| Formula | System | Method | Remark | Thermodynamic transition level ε(+1/0) relative to the 4H-SiC valence band maximum [eV] |
|---|---|---|---|---|
| interstitial H near the interface of nitrided SiO2 on 4H-SiC(11-20) | 1.5 Å into the amorphous SiO2 from interface 2, bonded to 1 N at charge +1, bonded to 1 Si at charge -1 | r²SCAN | one site in one model; one charge is only metastable; the defect moves or rebonds away from this site; its depth differs with its charge; the same calculation in HSE06 missed its lab check | 2.96 |